| compound | theory | remark | result |
|---|---|---|---|
| LaRh(001) grown on Cu$_{2}$GeSe$_{3}$(010) | r2SCAN+rVV10 | this method failed a lab check: work of separation | separation work 2.24 J m⁻² |
| InGaP$_{2}$(100) [zincblende (110)] grown on AlF$_{3}$(10-14) | r2SCAN+rVV10 | - | separation work 0.68 J m⁻²; minimum distance across the interface d$_{min}$ 1.99 Å; interface dipole Δ -1.74 eV |
| cubic CdSe(100) grown on Sr$_{3}$Ti$_{2}$O$_{7}$(001) | r2SCAN+rVV10 | - | separation work 0.68 J m⁻²; minimum distance across the interface d$_{min}$ 2.18 Å; interface dipole Δ 2.04 eV |
| t-ZrO$_{2}$(001) grown on Sc$_{2}$O$_{3}$(100) | r2SCAN+rVV10 | - | separation work 1.89 J m⁻²; minimum distance across the interface d$_{min}$ 2.12 Å; interface dipole Δ 0.49 eV |
| Ia-3 Ho2O3(110) on P63/mmc InSe(0001) | r2SCAN+rVV10 | - | separation work 0.40 J m⁻²; minimum distance across the interface d$_{min}$ 2.87 Å; interface dipole Δ -0.15 eV |
| ZnGeP$_{2}$(100) grown on BaI$_{2}$(100) | r2SCAN+rVV10 | - | separation work 0.63 J m⁻²; minimum distance across the interface d$_{min}$ 2.70 Å; interface dipole Δ 0.28 eV |
| hexagonal C(0001) grown on AlF$_{3}$(0001) | r2SCAN+rVV10 | this method failed a lab check: work of separation | separation work 0.17 J m⁻² |
| I4/mcm Nb5Ge3(101) on P42/mnm TaO2(100) | r2SCAN+rVV10 | - | separation work 2.46 J m⁻²; minimum distance across the interface d$_{min}$ 1.99 Å; Φ(Nb$_{5}$Ge$_{3}$) − Φ(TaO$_{2}$) -0.87 eV |
| HfSiO$_{4}$(101) (zircon structure) with a TiN(001) overlayer | r2SCAN+rVV10 | this method failed a lab check: a work of adhesion's change between two substrates | ideal work of separation (W$_{sep}$) 1.26 J m⁻²; effective work of adhesion min(W$_{sep}$, 2γ_metal) 1.26 J m⁻²; contact angle θ 107 ° |
| CoGa(110) grown on LaCu$_{2}$(10-11) | r2SCAN+rVV10 | - | separation work 2.72 J m⁻²; minimum distance across the interface d$_{min}$ 2.36 Å; Φ(CoGa) − Φ(LaCu$_{2}$) 1.84 eV |
| LaRhO$_{3}$(100) grown on Sb$_{2}$S$_{3}$(100) | r2SCAN+rVV10 | - | separation work 1.01 J m⁻²; minimum distance across the interface d$_{min}$ 2.14 Å; interface dipole Δ -0.90 eV |
| P-4m2 AlGaAs2(100) [zincblende (110)] on P-4m2 InGaP2(100) [zincblende (110)] | r2SCAN+rVV10 | - | separation work 1.99 J m⁻²; closest atomic contact across the interface 2.36 Å; interface dipole Δ -0.22 eV |
| HfW$_{2}$(111) grown on Ti$_{2}$AlN(0001) | r2SCAN+rVV10 | - | separation work 6.33 J m⁻²; minimum distance across the interface d$_{min}$ 2.79 Å; Φ(HfW$_{2}$) − Φ(Ti$_{2}$AlN) 0.45 eV |
| Pd$_{7}$Se$_{2}$(10-1) grown on Pt$_{2}$B(0001) | r2SCAN+rVV10 | - | separation work 2.97 J m⁻²; minimum distance across the interface d$_{min}$ 2.48 Å; Φ(Pd$_{7}$Se$_{2}$) − Φ(Pt$_{2}$B) -0.50 eV |
| P21/m MoTe2(001) on Pnma YF3(010) | r2SCAN+rVV10 | this method failed a lab check: work of separation | separation work 0.27 J m⁻² |
| AlInP$_{2}$(112) [zincblende (110)] grown on La$_{2}$Si$_{2}$O$_{7}$(011) | r2SCAN+rVV10 | - | separation work 0.95 J m⁻²; minimum distance across the interface d$_{min}$ 1.80 Å; interface dipole Δ 2.72 eV |